First-principles data

KSr2AsCl2 (P-6m2) by MACE-MPA-0 (machine-learned potential) => heat of formation -1.75 eV atom⁻¹
SnSi2O6 (C222), constrained to the GeSi2O6 lattice by r2SCAN+rVV10 => calculated band gap Eg 3.95 eV
Li2Pd3SSe8 (R-3m) by DFT-PBE => heat of formation -0.31 eV atom⁻¹
InAlSb2 (indium aluminum antimonide) (R3m), +2.25% shear, axes [11-20] and [0001] by PBE+D3 => strain energy 1.131 meV atom⁻¹, shear stress τ 0.492 GPa